* KYCr2O6 [P-6m2]: DFT-PBE average DOS within approximately ±0.2 eV of the Fermi level 0.431 states/eV per atom, spin polarization near EF 70.26 %, largest local magnetic moment (spin contribution) 1.479 μB
* NiCu [No. 166], lattice fixed to that of TiCu: WC (remark: doubtful: the average over energy may be far from the value at the Fermi level itself, and can even change the other way) average DOS within approximately ±0.2 eV of the Fermi level 1.352 states/eV per atom
* distrontium iridium tetroxide (Sr2IrO4) [No. 139]: LAK average DOS within approximately ±0.2 eV of the Fermi level 0.527 states/eV per atom
* MnFeCo3Pd3 [P4mm]: DFT-PBE average DOS within approximately ±0.2 eV of the Fermi level 0.937 states/eV per atom, spin polarization near EF -64.04 %, largest local magnetic moment (spin contribution) 3.697 μB
* W [Im-3m]: DFT-PBE average DOS within approximately ±0.2 eV of the Fermi level 0.458 states/eV per atom, average Fermi velocity 8.043 10⁵ m/s, GH 157.2 GPa, isotropic Young's modulus in the Voigt–Reuss–Hill (VRH) scheme 403.5 GPa, elastic stiffness coefficient c11 526.6 GPa, elastic stiffness coefficient c12 202.4 GPa; vs experimental value: shear modulus = 160.6 GPa (bcc), Young's modulus = 400 GPa (bulk), C11 = 500 GPa (single crystal, 298 K), C12 = 205 GPa (cubic, single crystal, 298 K, adiabatic)
* NbBGe2 [No. 160], under 5 GPa pressure: DFT-PBEsol average DOS within approximately ±0.2 eV of the Fermi level 0.320 states/eV per atom, average Fermi velocity 6.675 10⁵ m/s
* NbMo2GeSi5 [No. 8]: DFT (LDA) average DOS within approximately ±0.2 eV of the Fermi level 0.315 states/eV per atom
* AgCoO4 [No. 38]: PBE+rVV10L average DOS within approximately ±0.2 eV of the Fermi level 0.663 states/eV per atom
* Nb2Cd3P4 [No. 215]: DFT-r2SCAN average DOS within approximately ±0.2 eV of the Fermi level 0.630 states/eV per atom
* NbSnTe4, ultrathin sheet: DFT-PBE average DOS within approximately ±0.2 eV of the Fermi level 0.301 states/eV per atom
* ZrTe2 [P-3m1], at 4 GPa: PBE+D3(BJ) average DOS within approximately ±0.2 eV of the Fermi level 0.370 states/eV per atom, average Fermi velocity 5.825 10⁵ m/s, free-carrier plasma energy averaged over all directions 3.806 eV, Drude ħω_p (ab-plane component) 4.316 eV, ωp ∥ c 2.493 eV, direction-averaged resistivity scaling figure of merit (ρ0λ) 21.74 10⁻¹⁶ Ω m²
* CdCu5 [P6/mmm]: DFT (LDA) average DOS within approximately ±0.2 eV of the Fermi level 0.343 states/eV per atom
* HgPbTe2 [P4/mmm]: PBE+D3(BJ) average DOS within approximately ±0.2 eV of the Fermi level 0.355 states/eV per atom, average Fermi velocity 5.798 10⁵ m/s
* CdZrO2Se [No. 123], lattice fixed to that of CdTiO2Se: DFT-PBE (remark: doubtful: a control may not isolate what it is meant to, or may not be quite as described) average DOS within approximately ±0.2 eV of the Fermi level 0.238 states/eV per atom
* InGaNSb [No. 156]: DFT-r2SCAN average DOS within approximately ±0.2 eV of the Fermi level 0.260 states/eV per atom
* bcc elemental ruthenium: DFT-PBE average DOS within approximately ±0.2 eV of the Fermi level 1.993 states/eV per atom, average Fermi velocity 3.616 10⁵ m/s
* PdHg7 [No. 25]: DFT-PBEsol average DOS within approximately ±0.2 eV of the Fermi level 0.327 states/eV per atom
* NbWS2Te2 [No. 156], under uniaxial strain of -1.5% in the [11-20] direction: rev-vdW-DF2 average DOS within approximately ±0.2 eV of the Fermi level 0.662 states/eV per atom
* Ta2TiC3 [No. 164]: DFT-r2SCAN average DOS within approximately ±0.2 eV of the Fermi level 0.309 states/eV per atom
* Ni2Cu3Al5 [No. 123]: DFT-r2SCAN (remark: doubtful: the k-mesh, or the interpolation on it, may be too coarse) average DOS within approximately ±0.2 eV of the Fermi level 0.272 states/eV per atom
* HfTiSi4 [No. 22]: DFT-PBE average DOS within approximately ±0.2 eV of the Fermi level 0.353 states/eV per atom
* W2CoNi [No. 47]: DFT (LDA) average DOS within approximately ±0.2 eV of the Fermi level 0.740 states/eV per atom, average Fermi velocity 3.769 10⁵ m/s
* hexagonal close-packed aluminium, biaxial ε∥ = -2.4%, (0001) plane: DFT-PBEsol average DOS within approximately ±0.2 eV of the Fermi level 0.409 states/eV per atom, mean biaxial stress (tension positive) -3.759 GPa
* GaTaCGe [P3m1], on the lattice of GaVCGe: DFT-PBEsol average DOS within approximately ±0.2 eV of the Fermi level 0.420 states/eV per atom
* Ti2Nb2VN5 [No. 160], under biaxial strain of +1.5% in the (0001) plane, other dimensions fixed: DFT-PBEsol average DOS within approximately ±0.2 eV of the Fermi level 0.486 states/eV per atom
* BaTaO3 [Pm-3m], -2% biaxial strain in the (111) plane: DFT-PBEsol average DOS within approximately ±0.2 eV of the Fermi level 0.221 states/eV per atom, E_strain 10.99 meV atom⁻¹, mean biaxial stress (tension positive) -6.283 GPa
* Pt2GeSi2 [No. 139]: DFT-r2SCAN average DOS within approximately ±0.2 eV of the Fermi level 0.241 states/eV per atom
* WCTe [No. 36]: DFT-PBE average DOS within approximately ±0.2 eV of the Fermi level 0.488 states/eV per atom
* LiIn [No. 221]: DFT-PBE average DOS within approximately ±0.2 eV of the Fermi level 0.290 states/eV per atom, average Fermi velocity 12.43 10⁵ m/s
* AgAuO [No. 123], under 2.5 GPa pressure: revPBE+D3(BJ) average DOS within approximately ±0.2 eV of the Fermi level 0.228 states/eV per atom, average Fermi velocity 7.858 10⁵ m/s
* CuAlO2 [P4/mmm]: LDA (VWN) average DOS within approximately ±0.2 eV of the Fermi level 0.253 states/eV per atom, average Fermi velocity 1.816 10⁵ m/s
* W2CoCu [No. 123]: DFT-PBEsol average DOS within approximately ±0.2 eV of the Fermi level 0.873 states/eV per atom, average Fermi velocity 3.597 10⁵ m/s